Calculated properties

monoclinic YIn3N4 (Cm, no. 8) by evGW0 from r²SCAN => evGW0 direct band gap 1.38 eV
hexagonal ScIr3B2 (P6/mmm, no. 191) by DFT (r2SCAN) => shear modulus μ 151 GPa, E 383 GPa